Calculated properties

## a-In-Zn-O (cation ratio In:Zn = 1:2), 24 In atoms, quenched structure 6, no defects
r2SCAN results
remark: not checked against measurements; a learned potential made the glass
initial-state In 1s core-electron binding energy (CEBE) relative to the mean of all In atoms, averaged across the 15 with bonds to 5 O: 0.05 eV
initial-state In 1s core-electron binding energy (CEBE) relative to the mean of all In atoms, averaged across the 9 with bonds to 6 O: -0.08 eV